Calculated properties

C1 Ta2 (P3̄m1, no. 164), vacancy-mediated migration of Fe, on Ta's site, paired with a vacancy of Ta by optB86b-vdW on r2SCAN geometries (remark: not checked against measurements) => binding energy of the solute–vacancy pair (positive values mean binding) 0.52 eV
gaseous TeH(NHtBu), name: (tert-butylamido)hydridotellurium by G0W0@ωB97X-D3(BJ)//ωB97X-D3(BJ) (remark: not checked against measurements) => binding energy of occupied level 8, counted from the highest, with levels of like energy grouped 14.0 eV, binding energy of occupied level 9, counted from the highest, with levels of like energy grouped 14.5 eV, binding energy of occupied level 10, counted from the highest, with levels of like energy grouped 15.4 eV, binding energy of occupied level 11, counted from the highest, with levels of like energy grouped 16.1 eV, binding energy of occupied level 12, counted from the highest, with levels of like energy grouped 18.3 eV, binding energy of occupied level 13, counted from the highest, with levels of like energy grouped 19.8 eV
amorphous oxide of In and Ga in the atomic ratio 1:5, O atom (bonded to 3 Ga; 2.45 Å from the defect) at interstitial H (charge -1; as a hydroxyl; nearest metals Ga at 2.4 Å, Ga at 2.5 Å, Ga at 2.5 Å, Ga at 2.7 Å and Ga at 2.8 Å) by r2SCAN (remark: such values missed their lab check; a learned potential made the glass; metals trap two of the electrons, and in HSE06 such forms are almost never as stable as charge +1) => C_Q (e²qQ/h) of ¹⁷O 5.65 MHz, electric-field-gradient (EFG) asymmetry η 0.42
a-In–Ga–Zn–O with cation ratio In:Ga:Zn = 1:1:2, In atom (bonded to 5 O; 2.72 Å from the defect) at interstitial H (charge -1; as a hydroxyl; nearest metals Zn at 2.5 Å, Zn at 2.6 Å, Zn at 2.6 Å, Zn at 2.6 Å and In at 2.7 Å) by r2SCAN (remark: such values missed their lab check, which had only other elements; a learned potential made the glass; it may ionize in a larger cell; metals trap two of the electrons, and in HSE06 such forms are almost never as stable as charge +1; includes a lasting rearrangement of the glass) => ¹¹⁵In nuclear quadrupole coupling constant (C_Q) 250 MHz, electric-field-gradient (EFG) asymmetry η 0.84
amorphous WO₃ network, reaction W-O + HCl → W-Cl + H-O of one molecule with one W-O bond, at one 1.7 Å bond picked for a low transition state, with the attacked W bonded to 5 O, and the leaving O to 1 W by transition-state theory on r2SCAN+rVV10 (remark: not checked against measurements; a learned potential made the glass; other bonds change too; its cells are open ones, with large voids; rough, as the saddle's unstable mode wasn't resolved; the attacked bond doesn't fully break; no tunnelling or back reaction) => log10 of the pre-exponential factor in s⁻¹ at 25 °C, including the zero-point contribution 12.5, log10 of the pre-exponential factor in s⁻¹ at 400 °C, including the zero-point contribution 11.9, log10 of the pre-exponential factor in s⁻¹ at 900 °C, including the zero-point contribution 11.8
Mo3 Si1 (Pm3̄n, no. 223), freestanding 1.12 nm thick membrane with (110) surface orientation, made, 13 atomic layers, both faces Si-terminated, 300 K, current along [001] by PBEsol + non-self-consistent spin-orbit coupling on rescaled r2SCAN geometries (remark: not checked against measurements) => G_ball/W 7.55 G₀/nm, ballistic conductance per unit cross-sectional area 0.523 ×10¹⁵ S/m², (G_bal/A)/(G_bal/A)_bulk 0.650, electrical conductivity normalized to the bulk value for the same constant relaxation time 0.411
the reactant complex of the gas-phase protolysis MoHCp(CO)3 + HCOOH → MoH(HCOO)(CO)3 + CpH, singlet by r2SCAN-D4//ωB97X-D3(BJ) (remark: not checked against measurements) => enthalpy change from the free reactants at 298 K -19.3 kJ/mol
the reaction NiCp(NO)* → Ni(NO)* + (Cp)* on Ni-terminated δ-Ni2Si(100) (axes b < a < c) precovered with 4.8 I per nm², 1.05 nm² cell by harmonic transition-state theory on RPBE//rev-vdW-DF2 (remark: the saddle has no imaginary mode on a rigid slab; may be too fast, as any rise to the separated fragments isn't counted; the reactant is unbound in this method, so this means little) => log10 of the forward rate constant in s⁻¹ at 200 °C 2.1, log10 of the forward rate constant in s⁻¹ at 300 °C 3.9, log10 of the forward rate constant in s⁻¹ at 400 °C 5.2
scission of the Si-O bond of Si(OH)₃-OSi(CH₃)₃ by water with the help of H₃PO₄ in aqueous medium, with Si(OH)₃-OSi(CH₃)₃ a cluster model of a silylated oxide or low-k film, 3 further explicit waters, etchant at 1 mol/L, associative path by ωB97M-V/C-PCM//B3LYP-D4 (remark: this method missed its lab check; in ωB97M-V/SMD it lies below a neighboring minimum, so is no barrier from that side) => ΔG(TS3, Si–O cleavage) vs. separated reactants at 25 °C 87.2 kJ/mol
the aqueous oxidation of the Si-P bond of Si(OH)3-PH2 (a cluster model of phosphorus-doped silicon) by HO2⁻, 3 further explicit waters, etchant at 1 mol/L, an alternative to the lowest path found, multistep oxidation by DLPNO-CCSD(T)/CBS//B3LYP-D4 plus ωB97M-V/SMD solvation (remark: this method missed its lab check) => Δ‡G at 25 °C (greatest increase from the reactants or any preceding local minimum) 41.3 kJ/mol
clean buckled-dimer Ge(100)-p(2×2), reaction SiH3* → SiH2* + H* (further dissociation; following SiH3(NiPr2) → SiH3* + NiPr2*; the grafted Si is bonded to one Ge of the surface), 1.28 nm² cell by HSE06-D3(BJ)//r2SCAN+rVV10 (remark: not checked against measurements; a lower path may exist; a spin crossing wasn't calculated; a structure isn't fully relaxed) => activation barrier 1.49 eV
bilayer of H-MoSeTe (Se-Mo-Te from the bottom) on H-MoSeTe (Te-Mo-Se from the bottom) in AbA AcA stacking, sites lettered from the bottom, anions in capitals by LDA (remark: not checked against measurements) => stacking energy relative to AbA BaB 81.59 meV per unit cell, interlayer distance between facing atomic planes 3.712 Å
reaction Al(CH3CH(CH2)CH3)Br2* → Al(CH3CH(CH2)CH3)Br* + Br* on Al-terminated D023-ZrAl3(110) by rev-vdW-DF2 => stretched Al-Br bond length in the TS geometry (bond breaking) 3.08 Å, TS imaginary mode frequency with a frozen slab (absolute value) 38 cm-1, net QTAIM charge on the adsorbate in the transition state -1.20 e, change in forward activation energy on including zero-point energy 0.00 eV
a-In–Ga–Zn–O with cation ratio In:Ga:Zn = 5:1:6, O atom (bonded to 2 In and 1 Zn; to 3 In and 1 Zn without the defect; 2.76 Å from the defect) at an O vacancy with one H 3.2 Å away (charge -1; as H on metal; the missing O was bonded to 1 In, 1 Ga and 1 Zn; the metals nearest to the vacant site are In at 1.7 Å, In at 2.0 Å, In at 2.3 Å, Zn at 2.3 Å and Zn at 3.7 Å) by r2SCAN (remark: not checked against measurements; a learned potential made the glass; the structure isn't a minimum in HSE06; metals trap two of the electrons, and in HSE06 such forms are almost never as stable as charge +1; without the cell's charged background, about 0.2 eV higher per unit of positive charge; with the core hole its sign may differ) => ΔEB(O 1s, initial state) with respect to the pristine-film O average -0.50 eV, initial-state oxygen 1s core-electron binding energy minus that of the same atom without the defect -0.03 eV
hexafluorobutadiene adsorbed on Si(100)-(2×1), with one F on each dimer atom, coverage 0.85 per nm², intact by HSE06-D3//r2SCAN+rVV10 (remark: not checked against measurements; at best metastable, as a reacted form is lower in r2SCAN+rVV10) => adsorption energy (negative if bound) -0.26 eV
pristine (110) face of RuAl, ordered monolayer of the amine C12H27N (R-NH2 → RNH2*, R = dodecyl), 3.19 molecules per nm², 2 per cell by r2SCAN+rVV10 on rev-vdW-DF2 geometries (remark: this kind of calculation missed its lab check; r2SCAN+rVV10's magnetism here may be an artefact; such changes were mostly too negative) => ΔΦ -2.38 eV
unsupported (101) nanosheet comprising 6 cationic layers of t-ZrO₂ (P42/nmc), indexed on a 3.6 × 3.6 × 5.2 Å cell, bare, doped with 1 La for Zr and 1 F for O per 45 Å² cell, dopants in the outermost cation layer by one-shot HSE06 on r2SCAN+rVV10 orbitals and geometries (remark: not checked against measurements) => lanthanum dissolution energy (hexagonal La₂O₃ + HF in, monoclinic ZrO₂ + H₂O out) -2.759 eV per La
amorphous oxide of Ga and Zn in the atomic ratio 1:2, O atom (bonded to 1 Ga and 2 Zn; 3.15 Å from the defect) at interstitial H (charge +1; as a hydroxyl; nearest metals Zn at 2.4 Å, Zn at 2.5 Å, Zn at 2.6 Å, Zn at 3.2 Å and Zn at 3.2 Å) by LAK on r2SCAN geometries (remark: such values missed their lab check; a learned potential made the glass) => C_Q (e²qQ/h) of ¹⁷O 4.26 MHz
amorphous Ga2O3, O atom (bonded to 3 Ga; 3.76 Å from the defect) (the higher in coupling of 2 such) at interstitial H (charge +1; as a hydroxyl; nearest metals Ga at 2.4 Å, Ga at 2.4 Å, Ga at 2.6 Å, Ga at 2.7 Å and Ga at 3.4 Å) by LAK on r2SCAN geometries (remark: such values missed their lab check; a learned potential made the glass) => C_Q (e²qQ/h) of ¹⁷O 5.87 MHz
Te1 Zn1, Pb replacing Zn (PbZn) by DD-RSH-CAM (remark: spin-orbit coupling matters here, and is left out) => (2+/+) double donor level above the valence band 0.39 eV, (2+/+) double donor level below the conduction band 2.41 eV, (+/0) donor level above the valence band 0.85 eV, (+/0) donor level below the conduction band 1.95 eV
a-In–Ga–Zn–O with cation ratio In:Ga:Zn = 3:2:1, O atom (neighbours Ga at 1.81 Å (which has 4 O), Ga at 1.86 Å (5 O), In at 2.35 Å (6 O); 2.6 Å from the defect) at interstitial H (charge -1; as H on metal; nearest metals In at 1.8 Å, In at 1.9 Å, In at 2.7 Å, In at 3.0 Å and Zn at 3.2 Å) by r2SCAN (remark: such values missed their lab check; a learned potential made the glass; usually not the lowest form at this charge) => C_Q (e²qQ/h) of ¹⁷O -4.48 MHz, electric-field-gradient (EFG) asymmetry η 0.59
the first transition state in the aqueous cleavage of the Sc-N bond of ScF2(H2O)-NHSc(OH)2(H2O) (a cluster model of ScN) by H2O2 (keeping its O-O bond), 3 further explicit waters, etchant at 1 mol/L, a path on which the metal first binds the new group; at this point: Sc-O forms and H transfer by B3LYP-D4/C-PCM => scandium–nitrogen separation along the bond to the leaving group 2.145 Å, imaginary frequency magnitude 128 cm-1, length of the forming Sc–O bond 3.010 Å, angle of the bond being formed to the leaving-group bond 90 degrees
rhombohedral YOF (R-3m), interstitial Ni by r2SCAN with HSE06 band edges (remark: a lower state may be missing; the carriers may be the host's own; a charge may not be stable) => highest stable charge state 4 e
SiHCl₂CH₂CH₃ + Zn(C₂H₅)₂ → SiCl₂(CH₂CH₃)₂ + ZnH(C₂H₅) (gas-phase ligand exchange) by r2SCAN-D4//ωB97X-D3(BJ) (remark: not checked against measurements) => enthalpy change from reactants to products at 298 K -41.5 kJ/mol
pristine (110) face of RuO₂, ordered monolayer of the carboxylic acid C7H6O2 (R-COOH → RCOO* + H*, R = phenyl, H* on a surface anion), 2.55 molecules per nm², 1 per cell by BEEF-vdW on rev-vdW-DF2 geometries (remark: this kind of calculation missed its lab check; r2SCAN+rVV10's magnetism here may be an artefact; such changes were mostly too negative; without spin, though the layer may be magnetic) => ΔΦ -1.28 eV
the gas-phase ligand exchange SiHCl3 + GeH4 → SiH2Cl2 + GeH3Cl by ωB97X-D3(BJ) => distance between the Si and Cl atoms of the reacting bond in the first reactant 2.03 Å, Mayer bond order in reactant 1 of the Si–Cl bond involved in the reaction 1.22, Hirshfeld charge of Si in the first reactant 0.35 e, Ge–H interatomic distance for the bond undergoing reaction in the second reactant 1.53 Å, Mayer bond order of the reacting Ge-H bond in the second reactant 0.96, Ge Hirshfeld charge (reactant 2) 0.24 e
HCOOH* → HCOO* + H* on Ru(101̄5) precovered with 1.2 dmbd nm⁻², 1.69 nm² cell, dmbd: 2,3-dimethylbutadiene by rev-vdW-DF2 (remark: this method missed its lab check on clean surfaces' barriers; any barrier to entering the layer is left out) => ETS − E(gas-phase reactant) -0.87 eV
otherwise clean Si0.5Ge0.5(001)-2×1, strained to the lattice of Si (−2.0%), reaction SiH2* → SiH* + H* (decomposition of an adsorbed fragment; the group's H moves to a surface Si atom that is two bonds from its site) bridging the two atoms of one dimer (Si and Si), 2.36 nm² cell by r2SCAN+rVV10 (remark: not checked against measurements; one random arrangement of the alloy; the path was followed in a higher electronic state) => reaction energy (ΔE_rxn) 0.08 eV
third intermediate in the aqueous cleavage of the Zr-O bond of Zr(OSiH3)2(OH)-OSiH3 (a cluster model of a silicate of Zr) by H2O2 (keeping its O-O bond), 3 further explicit waters, etchant at 1 mol/L, a path on which the metal first binds the new group; at this point: with the bond whole and a new group other than water on the metal by B3LYP-D4/C-PCM => zirconium–oxygen separation along the bond to the leaving group 2.338 Å
aminated monoclinic HfO2(001), with 3.8 bridging NH2 and 3.8 bridging OH per nm², surface N atom (bonded to 2 H, and to O of the adsorbate; donating an H bond to O; 2.0 Å above the adsorbate-free surface's top heavy atom) beside reacted O3 (split into HO2 (with H from the slab, on Hf) and H2NO (with NH2 from the slab, with no bond to the surface)), coverage 0.95 per nm² by r2SCAN+rVV10 (remark: the surface is metastable, as it has a lower form; other products may be lower) => length of the shortest nitrogen–hydrogen bond 1.03 Å, longest N–H bond length 1.08 Å, nitrogen–oxygen bond distance to the adsorbate 1.22 Å, hydrogen-bond distance from the donated H to the O acceptor 1.54 Å
transition state of the gas-phase ligand exchange Ir(hfac)(CO)2 + AlCl3 → IrCl(CO)2 + Al(hfac)Cl2, singlet path, step 2 of 2; hfac: hexafluoroacetylacetonate by ωB97X-D3(BJ) => scissile Ir–O bond distance 2.36 Å, Mayer bond order of the Ir–O bond broken in the reaction 0.09, scissile Al–Cl bond distance 2.37 Å, Mayer bond order of the Al–Cl bond broken in the reaction 0.62, d(Ir–Cl) for the bond formed by the reaction 2.37 Å, MBO(Ir–Cl) for the bond formed during the reaction 0.53
low-cristobalite SiO₂(101) (single-silanol coverage: 4.9 nm⁻²), band of the O-H stretch of weakly hydrogen-bonded OH bonded to Si (the lower in wavenumber of 2 such; one mode per cell) at the reacting site before the step O-SiMe3* + AlMe3 → O-AlMe2* + SiMe4 (earlier: SiMe3(NMe2) binds at O-H and loses NMe2 as HNMe2), 1.6 nm² cell by PBEsol (remark: such values missed their lab check in r2SCAN+rVV10) => harmonic wavenumber 3506 cm-1